DFT results

When an I atom (in ISi; bonded to Si) of reacted SiI4 (split into ISi (on Cu) and 3 × I (on Cu)) on adsorbate-free Cu(111) (coverage 1.14 × 10¹⁴ cm⁻²) is calculated with r2SCAN on r2SCAN+rVV10 geometries (remark: other products may be lower), the Bader charge of I (ground state) is -0.49 e.